Simulation summary

| Compound | Space group | System | Method | Remark | Result | measured |
|---|---|---|---|---|---|---|
| silicon (Si) | No. 63 | - | optB88-vdW | doubtful: the k-mesh, or the interpolation on it, may be too coarse | D(E) averaged from about 0.4 eV below to about 0.4 eV above EF 0.445 states/eV per atom | - |
| gold (Au) | No. 225 | - | DFT-r2SCAN | - | bulk modulus B 154 GPa | bulk modulus 173.2 GPa (fcc, 293 K) |
| ThGa2 | No. 191 | - | DFT-r2SCAN | - | D(E) averaged from about 0.2 eV below to about 0.2 eV above EF 0.240 states/eV per atom; mean Fermi speed 4.887 10⁵ m/s | - |
| cubic strontium zirconate | No. 221 | - | MACE-MPA-0+D3(BJ) (machine-learned potential) | - | polycrystalline longitudinal sound velocity 7.388 km/s; transverse elastic wave velocity in the polycrystal 4.184 km/s; elastic Debye temperature θD 567.4 K | - |
| MgZn3S2Se2 | No. 156 | -2.25% strain along the [0001] axis, no transverse cell relaxation | MACE-MPA-0 (machine-learned potential) | - | elastic strain energy 4.059 meV/atom; uniaxial stress (+ tensile, − compressive) -2.556 GPa | - |
| FePd3PtNi3 | P-4m2 | - | EAM (force field) | - | VRH shear modulus G 52.36 GPa; Hill-averaged Young's modulus 142.6 GPa; C11 214.2 GPa; C12 154.1 GPa; C13 153.1 GPa; C33 195.7 GPa | - |
| Ba3Mn2O6 | No. 167 | - | PBE+U | - | max. atomic spin moment ms 4.550 μ_B | - |
| ordered NiGe0.5Si0.5 | No. 26 | - | DFT-r2SCAN | - | D(E) averaged from about 0.2 eV below to about 0.2 eV above EF 0.256 states/eV per atom | - |